| formula | symmetry | theory | remark | mass density [g/cm^3] | measured |
|---|---|---|---|---|---|
| GaCr₂V | P4₂/mmc, No. 131 | r2SCAN | - | 6.91 | - |
| MgYLa | Cmcm, No. 63 | r2SCAN | - | 4.43 | - |
| FeSr₂SbO₆ | C2/m, No. 12 | r2SCAN+U | - | 5.97 | - |
| BaPdAuSn2 | P4/nmm | r2SCAN | - | 8.83 | - |
| Ce5Ga2Ge | I4/mcm | r2SCAN | - | 7.26 | - |
| IrSc₆Te₂ | P-62m, No. 189 | r2SCAN | - | 5.98 | - |
| HfY₁₅O₂₄ | C2, No. 5 | r2SCAN | - | 5.32 | - |
| rubidium | I4₁/amd, No. 141 | r2SCAN | - | 1.46 | Rb (bcc, Im-3m): density 1.525 g/cm³ (273 K, given as specific gravity) |
| Fe₂₅Si₉ | P-3, No. 147 | r2SCAN | - | 6.99 | - |
| Ir₆Sr₅O₁₈ | Im-3, No. 204 | r2SCAN | - | 7.77 | - |
| AlZn₈Cu₂ | C2/m, No. 12 | r2SCAN | elastically unstable | 7.44 | - |
| Sn₂Cu₂Sr | P4/nmm, No. 129 | r2SCAN | - | 6.80 | - |
| olivine manganese(III) phosphate | - | r2SCAN+U | elastically unstable | 3.76 | density 3.4 g/cm³ (purpurite) |
| AlZn₂Fe₅ | I4/mmm, No. 139 | r2SCAN | - | 7.33 | - |
| NiBaAs₂ | Fmm2, No. 42 | r2SCAN | - | 6.06 | - |
| InPt₆Y₁₂ | Im-3, No. 204 | r2SCAN | - | 7.83 | - |
| In₈As | I4/mmm, No. 139 | r2SCAN | - | 7.09 | - |
| Ca2RuO4 | Cmce | r2SCAN | - | 4.68 | - |
| CaSr₅ | Pmmn, No. 59 | r2SCAN | - | 2.43 | - |
| Bi₂PdCa | P4/nmm, No. 129 | r2SCAN+rVV10 | - | 9.11 | - |
| SnRh₃Ti₂ | P-3m1, No. 164 | r2SCAN | elastically unstable | 9.31 | - |
| Np₂KSe₆ | Immm, No. 71 | r2SCAN+rVV10 | - | 6.54 | - |
| Zr₂PdAgF₁₁ | C2/m, No. 12 | r2SCAN | - | 4.32 | - |
| ZnRh₄Hf₂Sc | R-3m, No. 166 | r2SCAN | elastically unstable | 11.4 | - |